Computed values

[PBEsol on HSE06 geometries] monoclinic HfO2, defect pair of Nb replacing Hf and Ca replacing Hf, charge 0, spin 1/2, about C1 symmetry, nucleus: Nb with 7 O at 1.86 to 2.32 Å, part of the defect, 3.73 Å from the atom with the most spin (remark: transition-metal guests' couplings missed their lab check; this charge is never the stable one): ⁹³Nb isotropic hyperfine coupling constant = -2.87 MHz, dipolar ⁹³Nb hyperfine coupling T (A∥ = A_iso + 2T) = -0.28 MHz